crystal  space group  theory  bulk modulus [GPa]
Ba₃Sc₂ZrO₉  P3̄m1, #164  HSE06 hybrid DFT  137